Computed values

| compound | case | theory | remark | O 1s BE shift (initial state only) vs. mean O BE of the defect-free film [eV] | defect-induced initial-state shift in the O 1s binding energy of the same atom [eV] |
|---|---|---|---|---|---|
| amorphous Ga-Zn-O with Ga:Zn = 5:1 | O atom (bonded to 3 Ga; 3.19 Å from the defect) at interstitial H (charge +1; as a hydroxyl; nearest metals Ga at 2.4 Å, Ga at 2.4 Å, Ga at 2.4 Å, Ga at 2.5 Å and Ga at 2.9 Å) | DFT (r2SCAN) | not checked against measurements; a learned potential made the glass; without the cell's charged background, about 0.2 eV higher per unit of positive charge; with the core hole its sign may differ | 0.55 | 0.49 |
| am-Ga$_{2}$O$_{3}$ | O atom (bonded to 3 Ga; 2.63 Å from the defect) at an O vacancy holding one H (charge +1; as H on metal; the missing O was bonded to 3 Ga; nearest metals Ga at 1.6 Å, Ga at 2.8 Å, Ga at 3.0 Å, Ga at 3.1 Å and Ga at 3.3 Å) | DFT (r2SCAN) | not checked against measurements; a learned potential made the glass; without the cell's charged background, about 0.2 eV higher per unit of positive charge; with the core hole its sign may differ | 0.81 | 0.62 |
| amorphous In-Ga-O with In:Ga = 1:2 | O atom (bonded to 1 In and 2 Ga; 3.20 Å from the defect) at an O vacancy (charge 0; the missing O was bonded to 2 In and 1 Ga; nearest metals In at 1.8 Å, Ga at 1.8 Å, In at 2.5 Å, Ga at 3.6 Å and Ga at 3.6 Å) | DFT (r2SCAN) | not checked against measurements; a learned potential made the glass; with the core hole its sign may differ | -0.61 | 0.06 |
| amorphous mixed oxide of indium, gallium and zinc in the atomic proportions 5:1:6 | O atom (bonded to 4 Zn; 3.14 Å from the defect) at interstitial H (charge -1; as a hydroxyl; nearest metals In at 2.7 Å, Zn at 2.7 Å, Ga at 2.8 Å, Zn at 2.8 Å and Zn at 3.3 Å) | DFT (r2SCAN) | not checked against measurements; a learned potential made the glass; it may ionize in a larger cell; metals trap two of the electrons, and in HSE06 such forms are almost never as stable as charge +1; without the cell's charged background, about 0.2 eV higher per unit of positive charge; with the core hole its sign may differ | 0.02 | 0.06 |
| amorphous In-Ga-O with In:Ga = 2:1 | O atom (bonded to 4 In; 3.65 Å from the defect) at an O vacancy (charge 0; the missing O was bonded to 3 In and 1 Ga; nearest metals In at 2.0 Å, In at 2.1 Å, In at 2.1 Å, Ga at 2.3 Å and Ga at 4.0 Å) | DFT (r2SCAN) | not checked against measurements; a learned potential made the glass; it may ionize in a larger cell; with the core hole its sign may differ | -0.14 | -0.04 |
| amorphous In-Zn-O with In:Zn = 1:1 | O atom (bonded to 4 In; 3.23 Å from the defect) at interstitial H (charge -1; as a hydroxyl; nearest metals Zn at 2.5 Å, In at 2.6 Å, In at 2.8 Å, Zn at 2.8 Å and In at 3.5 Å) | DFT (r2SCAN) | not checked against measurements; a learned potential made the glass; it may ionize in a larger cell; metals trap two of the electrons, and in HSE06 such forms are almost never as stable as charge +1; includes a lasting rearrangement of the glass; without the cell's charged background, about 0.2 eV higher per unit of positive charge; with the core hole its sign may differ | 0.35 | 0.22 |
| amorphous mixed oxide of indium, gallium and zinc in the atomic proportions 3:2:1 | O atom (bonded to 3 In and 1 Ga; 3.51 Å from the defect) at interstitial H (charge +1; as a hydroxyl; nearest metals Zn at 2.4 Å, Ga at 2.5 Å, Zn at 2.5 Å, In at 2.9 Å and In at 3.1 Å) | DFT (r2SCAN) | not checked against measurements; a learned potential made the glass; without the cell's charged background, about 0.2 eV higher per unit of positive charge; with the core hole its sign may differ | 0.88 | 0.19 |
| amorphous In-Zn oxide (In:Zn = 2:1) | O atom (bonded to 2 In and 1 Zn; 2.90 Å from the defect) at interstitial H (charge -1; as H on metal; nearest metals In at 1.7 Å, Zn at 1.8 Å, In at 2.1 Å, In at 3.3 Å and In at 3.4 Å) | DFT (r2SCAN) | not checked against measurements; a learned potential made the glass; usually not the lowest form at this charge; without the cell's charged background, about 0.2 eV higher per unit of positive charge; with the core hole its sign may differ | 0.18 | 0.11 |
| amorphous In-Zn-O with In:Zn = 5:1 | O atom (bonded to 4 In; 2.89 Å from the defect) at an O vacancy holding one H (charge +1; as H on metal; the missing O was bonded to 3 In; nearest metals In at 1.9 Å, In at 2.0 Å, In at 2.1 Å, In at 3.6 Å and In at 3.7 Å) | DFT (r2SCAN) | not checked against measurements; a learned potential made the glass; without the cell's charged background, about 0.2 eV higher per unit of positive charge; with the core hole its sign may differ | 0.35 | 0.22 |
| amorphous In-Zn-O with In:Zn = 1:5 | O atom (bonded to 1 In and 3 Zn; 3.89 Å from the defect) at interstitial H (charge -1; as a hydroxyl; nearest metals Zn at 2.0 Å, Zn at 2.3 Å, Zn at 2.5 Å, Zn at 2.5 Å and Zn at 2.8 Å) | DFT (r2SCAN) | not checked against measurements; a learned potential made the glass; it may ionize in a larger cell; metals trap two of the electrons, and in HSE06 such forms are almost never as stable as charge +1; without the cell's charged background, about 0.2 eV higher per unit of positive charge; with the core hole its sign may differ | -0.09 | -0.10 |
| amorphous In-Ga-O with In:Ga = 3:1 | O atom (neighbours In at 2.07 Å (which has 5 O), In at 2.08 Å (5 O), In at 2.11 Å (5 O); 2.34 Å from the defect) at interstitial H (charge -1; as H on metal; nearest metals In at 1.8 Å, In at 2.1 Å, In at 2.3 Å, In at 2.8 Å and In at 3.5 Å) | DFT (r2SCAN) | not checked against measurements; a learned potential made the glass; usually not the lowest form at this charge; without the cell's charged background, about 0.2 eV higher per unit of positive charge; with the core hole its sign may differ | -0.06 | -0.56 |
| amorphous In-Zn-O with In:Zn = 1:3 | O atom (bonded to 4 Zn; 3.18 Å from the defect) at an O vacancy with one H 3.2 Å away (charge -1; as H on metal; the missing O was bonded to 4 Zn; the metals nearest to the vacant site are Zn at 1.5 Å, Zn at 1.6 Å, Zn at 2.0 Å, Zn at 2.7 Å and Zn at 3.2 Å) | DFT (r2SCAN) | not checked against measurements; a learned potential made the glass; it may ionize in a larger cell; metals trap two of the electrons, and in HSE06 such forms are almost never as stable as charge +1; without the cell's charged background, about 0.2 eV higher per unit of positive charge; with the core hole its sign may differ | 0.10 | -0.02 |
| amorphous Ga-Zn oxide (Ga:Zn = 1:5) | O atom (bonded to 2 Ga and 1 Zn; 3.14 Å from the defect) at an O vacancy (charge +2; the missing O was bonded to 1 Ga and 3 Zn; nearest metals Ga at 2.0 Å, Zn at 2.1 Å, Zn at 2.6 Å, Zn at 2.7 Å and Ga at 3.2 Å) | DFT (r2SCAN) | not checked against measurements; a learned potential made the glass; without the cell's charged background, about 0.2 eV higher per unit of positive charge; with the core hole its sign may differ | 0.59 | 0.46 |
| amorphous In-Ga-Zn oxide (In:Ga:Zn = 1:3:6) | O atom (bonded to 1 Ga and 3 Zn; 3.75 Å from the defect) at interstitial H (charge +1; as a hydroxyl; nearest metals Ga at 2.5 Å, Zn at 2.6 Å, In at 3.0 Å, Zn at 3.0 Å and Zn at 3.1 Å) | DFT (r2SCAN) | not checked against measurements; a learned potential made the glass; without the cell's charged background, about 0.2 eV higher per unit of positive charge; with the core hole its sign may differ | 0.01 | 0.08 |
| amorphous mixed oxide of indium, gallium and zinc in the atomic proportions 1:1:2 | O atom (bonded to 1 Ga and 2 Zn; 3.40 Å from the defect) at interstitial H (charge -1; as H on metal; nearest metals Zn at 1.6 Å, Ga at 1.8 Å, Zn at 2.9 Å, Ga at 3.0 Å and Ga at 3.3 Å) | DFT (r2SCAN) | not checked against measurements; a learned potential made the glass; usually not the lowest form at this charge; includes a lasting rearrangement of the glass; without the cell's charged background, about 0.2 eV higher per unit of positive charge; with the core hole its sign may differ | -0.32 | -0.05 |
| amorphous In-Ga-O with In:Ga = 1:5 | O atom (bonded to 2 In and 1 Ga; 2.88 Å from the defect) at an O vacancy with one H 2.8 Å away (charge -1; as H on metal; the missing O was bonded to 3 Ga; the metals nearest to the vacant site are Ga at 1.5 Å, Ga at 1.7 Å, Ga at 2.2 Å, Ga at 3.2 Å and Ga at 3.3 Å) | DFT (r2SCAN) | not checked against measurements; a learned potential made the glass; metals trap two of the electrons, and in HSE06 such forms are almost never as stable as charge +1; without the cell's charged background, about 0.2 eV higher per unit of positive charge; with the core hole its sign may differ | -0.21 | -0.34 |